First-principles data

tetragonal Na4NpSe5 (I4/m, no. 87) was studied in r²SCAN+rVV10, where its E_above_hull equals 100 meV/atom.
Within r²SCAN, cubic In7Te (Fm-3m, no. 225) is found to have an E_above_hull of 113 meV/atom.
Within r²SCAN+U, triclinic Ca2CoRuO6 (P-1, no. 2) is found to have an E_above_hull of 35 meV/atom and a volumetric mass density of 4.96 g/cm³.
tetragonal TaMn2Fe5 (I4/mmm, no. 139) was studied in r²SCAN, where its E_above_hull equals 147 meV/atom.